| Crystal | Space group | Case | Method | Remark | Result |
|---|---|---|---|---|---|
| (100)-oriented TiGeO4 surface | I-4m2, no. 119 | 5.6 Å thin film | r2SCAN | - | electron affinity χ 4.38 eV |
| NpPt | Cmcm | (010) surface, 5.1 Å film | PBEsol | - | work function Φ 3.08 eV |
| Al4Ru5Ti | P4/mmm, no. 123 | neutral Va_Al center (site 2 of 2), 40-atom host supercell, chemical potentials taken from the elemental phases | PBEsol | - | defect formation energy 4.62 eV |
| ZnPdLiNaO4 | P2/m, no. 10 | - | vdW-DF | - | volume 11.1 Å³ per atom |
| Cr5W4 | I4/mmm, no. 139 | - | MACE-MPA-0 (machine-learned potential) | - | lowest Γ-point phonon frequency excluding acoustic modes (imaginary reported as negative) 100.5 cm-1 |
| 1T-TiS2 | - | Zn_Ti center, 1-in-9 replacement | r2SCAN+rVV10 | - | substitution energy E_sub 4.92 eV |
| (010)-oriented FeSeS surface | P21/c, no. 14 | 5.5 Å thin film | PBEsol | - | electron affinity χ 4.61 eV |
| InNiPdY | F-43m, no. 216 | - | r2SCAN | - | volume 18.1 Å³ per atom |
| Zn4HgSe2Te3 | Cm, no. 8 | neutral Va_Se center (next to 1 Hg and 3 Zn), 30-atom host supercell, chemical potentials taken from the elemental phases | optB88-vdW | doubtful: it includes the strain energy of another functional's geometry | defect formation energy 1.18 eV |
| In4CuPd2 | R-3m, no. 166 | neutral Cu_Pd center, 28-atom supercell | LDA | - | electronic density of states near the Fermi level (within about 0.4 eV) 0.418 states/eV per atom |
| LaIrGe2Si | I4mm | neutral Ge-on-Si antisite, 25-atom cell, from the pure elements | rev-vdW-DF2 | doubtful: it includes the strain energy of another functional's geometry | defect formation energy 0.18 eV |
| Ca3La3Pd4 | C2 | - | SOGGA | - | electronic density of states near the Fermi level (within about 0.4 eV) 0.756 states/eV per atom |